According to PBEsol ΔSCF on r²SCAN+rVV10 geometries, a surface Pt atom (bonded to 9 Pt, and to Mo of the adsorbate; 0.1 Å above the adsorbate-free surface's top heavy atom; one of 2 alike) beside the adsorbed product of the step MoO2Cl2 → MoOCl2* + O* on adsorbate-free Pt(111) (adsorbate coverage of 0.94 per nm²) (remark: its lab check passed, but had no case like this; the program warned about the relaxation's electronic state; the product may have lower forms) has an EB(Pt 4f7/2) (EF = 0, calibrated to one experimental line) of 71.25 eV and a Pt 4f7/2 binding energy shift relative to the substrate peak of 0.19 eV.